Computed values

CdAgPS4 (space group C2) by r²SCAN → volume per atom 24.4 Å³ per atom
Cr23C6 (space group Fm-3m), substitutional Mo on the Cr site (3-fold site), 1 in 23 by r²SCAN → unit cell dimension a 10.54 Å, average nearest-neighbor distance at the 3-coordinate dopant site 2.162 Å, volumetric strain based on volume per atom 1.754 %
W6Ni7 (space group R-3m), (10-11) surface, 4.0 Å film by PBEsol → E_surf 3.30 J m⁻²
SnAg8 (space group I4/mmm) by PET-OMAD-S (machine-learned potential) → second-order elastic constant C44 41.02 GPa, Poisson's ratio (Voigt–Reuss–Hill average) 0.361, polycrystalline longitudinal sound velocity 3.756 km s⁻¹, transverse sound velocity vt of the polycrystalline aggregate 1.751 km s⁻¹, ΘD (elastic) 227.1 K
AlZn5Ag4 (space group P4/mmm) by HISS → calculated energy gap 0.00 eV
Ga2ZnMgBa (space group I-4m2) by r²SCAN → unit cell dimension a 4.580 Å, cell parameter along the c axis 11.29 Å
Pt3MnO8, neutral vacancy on the Pt sublattice in a sheet, 36-atom cell by r²SCAN (remark: not the ground state) → valence band maximum below the vacuum level 7.63 eV
La6AlCrO2 (space group Fm-3m) by LAK → calculated energy gap 0.00 eV
In2Mg2Ca3, slab model of the (001) surface, about 10 Å thick (on the ordered crystal's own axes), with Li for the outermost Ca by PBEsol → mean density of states in a window of roughly ±0.2 eV centred on EF 0.669 states/eV per atom
Mn4AlC2As (space group P-6m2), (11-20) surface, 7.3 Å film by HISS → calculated energy gap 0.00 eV
Ti (space group P6/mmm), substitutional Si atom (11-fold site), 1 in 36 by WC (remark: doubtful: it includes the strain energy of another functional's geometry) → energy of substitution -1.26 eV
SrMgGa4 (space group P-6m2) by HISS → calculated energy gap 0.00 eV
(110)-oriented Zn4VTi surface (space group P4/mmm), 9.6 Å film by r²SCAN (remark: doubtful: the cell isn't fully relaxed) → vacuum work function 4.15 eV
TaHfBa2O6 (space group Fm-3m) by OFR2 (remark: doubtful) → mean density of states in a window of roughly ±0.4 eV centred on EF 0.191 states/eV per atom
Mg17Ba2 (space group R-3m), substitutional K on the Ba site, 1 in 4 by r²SCAN → mean density of states in a window of roughly ±0.4 eV centred on EF 0.486 states/eV per atom
(11-20)-oriented PdRh surface (space group P3m1), 9.5 Å film by rev-vdW-DF2 (remark: doubtful: it includes the strain energy of another functional's geometry) → E_surf 2.33 J m⁻²